First-principles data

Formula & Space group & Method & Cohesive energy with spin-orbit coupling [eV/atom] \\
\hline
Zn$_4$IrLu & F-43m, #216 & r2SCAN & 3.25 \\